Computed values

A complex of a substitutional N impurity at the C site and a substitutional O impurity at the C site (N_C–O_C) in 4H-silicon carbide (h and k C sites, moment 0 μB for q = +1 and 1 μB for q = 0, metastable structure for q = +1) was studied in HSE (remark: one charge is never the lowest (negative U)), where its configuration coordinate displacement ΔQ for the +1/0 transition equals 2.93 amu^½ Å and its maximum atomic displacement between charge states +1 and 0 equals 0.59 Å.
A substitutional F impurity at the O site (F_O) in sapphire (aluminum oxide) (spin state with total moment 1 μB for defect charge 0 and 0 μB for defect charge -1) was studied in r²SCAN (remark: one charge is never the lowest (negative U); it has rearranged away from the named sites), where its configuration coordinate displacement ΔQ for the 0/-1 transition equals 5.65 amu^½ Å and its maximum atomic displacement between charge states 0 and -1 equals 0.93 Å.
Within HSE, a complex of a substitutional Ti impurity at the Hf site and an interstitial H atom (Ti_Hf–H_i) in monoclinic hafnia (spin state with total moment 1 μB for defect charge -2 and 2 μB for defect charge -3) (remark: the pair isn't bound at some charges) is found to have a configuration coordinate displacement ΔQ for the -2/-3 transition of 1.63 amu^½ Å and a maximum atomic displacement between charge states -2 and -3 of 0.15 Å.